Calculated properties

* intermetallic YNi3Zn2 (Cmmm, orthorhombic), O_i[0] defect, 36-atom supercell: HSE06 density of states within about 0.4 eV of the Fermi level 0.415 states/eV per atom
* Ti2N (P-31m), (10-11) surface, 12.9 Å film: r²SCAN+D3(BJ) surface energy 2.89 J/m²
* titanium cobalt silicide (TiCoSi) (P-62m, hexagonal), vanadium replacing titanium, sublattice concentration 1/9: PBEsol density of states within about 0.4 eV of the Fermi level 0.749 states/eV per atom, spin polarisation near the Fermi level 3.66 %, net spin moment of the cell 1.42 μB, largest spin moment on one atom 0.551 μB
* vanadium tungsten boride (V2WB6) (P6/mmm, hexagonal), Ti_V defect, sublattice concentration 1/6: r2SCAN density of states within about 0.4 eV of the Fermi level 0.394 states/eV per atom